Task: estimate the PBEsol on r2SCAN geometries result for an extra La atom in amorphous MoN (relaxed from the largest voids, mean over sites) (remark: the same calculation in r2SCAN missed its lab check; a learned potential made the glass; some hops end in hardly any well; single hops understate the barrier to diffusion).
Answer: minimum single-hop barrier 2.60 eV

Task: estimate the PBEsol on r2SCAN geometries result for an extra Zn atom in amorphous TiSi (relaxed from the largest voids, mean over sites) (remark: the same calculation in r2SCAN missed its lab check; a learned potential made the glass; single hops understate the barrier to diffusion).
Answer: minimum single-hop barrier 0.96 eV and E$_{sol}$(TS) of the lowest-barrier hop, ref. bulk Zn 1.51 eV